First-principles data

| formula | symmetry | case | theory | remark | A_iso(⁶⁹Ga) [MHz] | axial hyperfine coupling constant b of ⁶⁹Ga (with A∥ = a + 2b) [MHz] |
|---|---|---|---|---|---|---|
| wurtzite GaN | P63mc | Li on Ga's site next to interstitial Li, charge +1, spin 1, about Cs symmetry, nucleus: Ga with 4 N at 1.93 to 1.94 Å, 1.94 Å from the atom with the most spin | HSE06 | the isotropic part lacks core polarization | -46.2 | 0.75 |
| beta-gallium oxide | - | Ti_{Ga}–Zn_{Ga} center, charge +1, spin 1/2, on the Ga site with 4 O at a mean 1.84 Å and the Ga site with 6 O at a mean 2.00 Å, about C1 symmetry, nucleus: Ga with 4 O at 1.82 to 1.87 Å, 3.24 Å from the atom with the most spin | PBEsol on HSE06 geometries | the isotropic part lacks core polarization | -26.7 | 0.76 |